Computed values

* Li2SiO3 (space group Cmc21), (110) surface, 9.3 Å film: PBE0@PBE CBM depth below vacuum 0.86 eV
* Pd2AuSi4 (10-11) surface (space group R-3m, No. 166), t_film = 10.0 Å: DFT-LDA (remark: doubtful: it includes the strain energy of another functional's geometry) surface formation energy 1.04 J/m^2
* CaMg5Cu2 (space group Immm, No. 71): DFT-LDA electronic density of states near the Fermi level (within about 0.2 eV) 0.486 states/eV per atom
* Mo3Re2S10 (space group Cm): HSE06+D3(BJ) (remark: doubtful: it includes the strain energy of another functional's geometry) formation energy per atom -0.82 eV per atom
* HfTaSe (space group P4/nmm, No. 129): HSE06+D3(BJ) electronic density of states near the Fermi level (within about 0.4 eV) 0.433 states/eV per atom
* CoNi4Cu5 (110) surface (space group C2/m, No. 12), t_film = 10.1 Å: r2SCAN meta-GGA electronic density of states near the Fermi level (within about 0.2 eV) 0.746 states/eV per atom, electron spin polarization in an energy window around EF -57.68 %, highest spin moment of any atom 2.095 μB
* CaHgBr2 (11-20) surface (space group R-3m, No. 166), t_film = 18.7 Å: HSE06 hybrid DFT (remark: doubtful: the result may owe much to the strain of another method's geometry) valence band maximum below the vacuum level 4.37 eV
* MgGa2Se2Te2 (space group C2), In substituting for Mg, 1 in 5: BEEF-vdW computed width of the largest electronic gap close to EF 1.103 eV, computed HOMO-LUMO energy gap ΔEHL 0.000 eV